Simulation summary

When fluorine incorporated in place of oxygen in the amorphous InGaZnO₄ network (charge +1, as a fluoride ion, with F bonded to Zn at 2.01 Å, In at 2.28 Å, In at 2.31 Å, In at 2.58 Å) is calculated with r²SCAN (remark: a learned potential made the glass), the highest local vibrational mode frequency of the defect (harmonic, frozen host) is 390 cm^-1 and the net charge on that F (Bader partitioning) is -0.81 e.